Calculated properties

LuNiF6 (R-3) by DFT-PBEsol => mean density of states in a window of roughly ±0.2 eV centred on E_F 0.512 states/eV per atom, spin polarization P close to the Fermi level 99.99 %, arithmetic mean of the Voigt and Reuss shear moduli 14.96 GPa, VRH-averaged elastic modulus E 33.46 GPa, C11 31.16 GPa, C12 -9.96 GPa
intermetallic Ti3AuAl2 (#123), in the Ti3CuAl2 lattice by HSE12 => mean density of states in a window of roughly ±0.2 eV centred on E_F 0.560 states/eV per atom
intermetallic RuPdGaAl (#216) by r2SCAN+D3(BJ)-ATM => mean density of states in a window of roughly ±0.2 eV centred on E_F 0.357 states/eV per atom, average Fermi velocity 4.937 10⁵ m/s
MoSbBi (#139), at 4 gigapascals by HSE06+D3(BJ) (remark: doubtful) => mean density of states in a window of roughly ±0.2 eV centred on E_F 0.424 states/eV per atom
Ti4CAs2N (#164) by DFT-r2SCAN => mean density of states in a window of roughly ±0.2 eV centred on E_F 0.480 states/eV per atom
intermetallic Zr4NiCu (#123) by DFT-r2SCAN => mean density of states in a window of roughly ±0.2 eV centred on E_F 0.631 states/eV per atom
vanadium ruthenium cobalt silicide (VRuCoSi3) (#160) by N12 => mean density of states in a window of roughly ±0.2 eV centred on E_F 0.744 states/eV per atom
Cr3Si-type PtV3, uniaxial strain ε = -1.5% along [110] by HISS => mean density of states in a window of roughly ±0.2 eV centred on E_F 0.804 states/eV per atom, strain energy per atom 2.512 meV atom⁻¹, applied uniaxial stress (σ > 0 for tension) -4.229 GPa
Ru2Y2GeSi (#99), at 4 gigapascals by LDA (VWN) => mean density of states in a window of roughly ±0.2 eV centred on E_F 0.712 states/eV per atom
H2I3 (#43) by DFT (LDA) => mean density of states in a window of roughly ±0.2 eV centred on E_F 0.499 states/eV per atom
Zr4FeNi (P4/mmm) by DFT-r2SCAN => mean density of states in a window of roughly ±0.2 eV centred on E_F 1.022 states/eV per atom, spin polarization P close to the Fermi level -23.24 %, maximum local spin moment 1.808 Bohr magnetons
intermetallic TiNbMoZn (#99), uniaxial strain ε = -3% along [001] by DFT-r2SCAN => mean density of states in a window of roughly ±0.2 eV centred on E_F 0.767 states/eV per atom, average Fermi velocity 3.029 10⁵ m/s, strain energy per atom 7.815 meV atom⁻¹, applied uniaxial stress (σ > 0 for tension) -5.564 GPa
intermetallic TiNb7 (#123) by DFT-r2SCAN => mean density of states in a window of roughly ±0.2 eV centred on E_F 1.586 states/eV per atom
titanium niobium nitride (TiNb2N) (#129), in the HfNb2N lattice by DFT-HSE06 => mean density of states in a window of roughly ±0.2 eV centred on E_F 0.510 states/eV per atom
barium cobalt oxide (Ba3CoO6) (#12), in the Ba3IrO6 lattice by DFT-PBEsol => mean density of states in a window of roughly ±0.2 eV centred on E_F 0.658 states/eV per atom, spin polarization P close to the Fermi level -97.88 %
niobium titanium silicide (NbTiSi) (#139), in the HfTiSi lattice by DFT-r2SCAN => mean density of states in a window of roughly ±0.2 eV centred on E_F 0.686 states/eV per atom
Al2Ga2N3P (#156), at 5 gigapascals by DFT-r2SCAN => mean density of states in a window of roughly ±0.2 eV centred on E_F 0.048 states/eV per atom
Ni4N (Pm-3m), +1.2% biaxial strain in the (001) plane by DFT-PBEsol => mean density of states in a window of roughly ±0.2 eV centred on E_F 1.663 states/eV per atom, spin polarization P close to the Fermi level -46.77 %, maximum local spin moment 0.664 Bohr magnetons, strain energy per atom 3.970 meV atom⁻¹, direction-averaged in-plane stress σ_ip (positive for tension) 5.064 GPa
AgScZr2 (Pmm2) by DFT (LDA) => mean density of states in a window of roughly ±0.2 eV centred on E_F 1.030 states/eV per atom, average Fermi velocity 2.531 10⁵ m/s
CrB-type vanadium monoboride, (100) plane strained biaxially by +1.2% by DFT-r2SCAN => mean density of states in a window of roughly ±0.2 eV centred on E_F 0.301 states/eV per atom, average Fermi velocity 4.096 10⁵ m/s, strain energy per atom 5.257 meV atom⁻¹, direction-averaged in-plane stress σ_ip (positive for tension) 7.674 GPa
intermetallic VCuAl2 (#123) by r2SCAN+SOC => mean density of states in a window of roughly ±0.2 eV centred on E_F 0.364 states/eV per atom, average Fermi velocity 4.123 10⁵ m/s
intermetallic BaNi (#194) by HSE03 => mean density of states in a window of roughly ±0.2 eV centred on E_F 0.353 states/eV per atom
TiCo2ZnGe2 (P-3m1) by DFT-HSE06 => mean density of states in a window of roughly ±0.2 eV centred on E_F 0.363 states/eV per atom
TiSnTe (P4/nmm) by DFT-PBEsol => mean density of states in a window of roughly ±0.2 eV centred on E_F 0.397 states/eV per atom, arithmetic mean of the Voigt and Reuss shear moduli 57.00 GPa, VRH-averaged elastic modulus E 141.1 GPa, C11 152.6 GPa, C12 75.06 GPa, C13 39.73 GPa